First-principles data

We ran LDA on tetragonal Ba4Mg3Ag in P4/mmm (remark: doubtful: it includes the strain energy of another functional's geometry) and found that its formation energy is -0.09 eV/atom.